Compound	Space group	Case	Theory	Remark	Result
monoclinic PdCaBaO3	C2/c, monoclinic	-	DFT-r2SCAN	doubtful	directional harmonic mean hole mass ⟨1/m_h*⟩⁻¹ 1.986 m_0
tetragonal USiSe(100) surface	I4/mmm, tetragonal	7.7-Å-thick slab	DFT-r2SCAN	-	electronic density of states near the Fermi level (within about 0.2 eV) 0.675 states/eV per atom; spin polarisation near the Fermi level 62.01 %; maximum site-projected spin moment 2.396 μ_B
Ti3Nb2Ru5	P2/m	-	PET-OMAD-S (machine-learned potential)	without LO-TO splitting	highest Γ-point phonon frequency 301 1/cm
Nb5Pd4Au	P4/mmm	(110) surface, 5.9 Å film	DFT-r2SCAN	-	average nearest-neighbor distance ⟨d_NN⟩ 2.740 Å; slab thickness between the outermost nuclei 4.057 Å; minimum distance between any two atoms 2.699 Å